Calculated properties

DFT-r2SCAN gives an In atom (bonded to 5 O; 3.82 Å from the defect) at an O vacancy (charge +2; the missing O was bonded to 2 In and 1 Ga; nearest metals In at 2.4 Å, In at 2.5 Å, Ga at 2.9 Å, Ga at 3.0 Å and Zn at 3.1 Å) in amorphous InGaZnO4 of low density (5.53 g/cm³) (remark: not checked against measurements; a learned potential made the glass; without the cell's charged background, about 0.2 eV higher per unit of positive charge; with the core hole its sign may differ) an initial-state In 1s binding-energy shift (relative to its element's mean in the defect-free film) of 0.15 eV and an initial-state In 1s binding-energy shift (relative to the same atom without the defect) of 0.17 eV.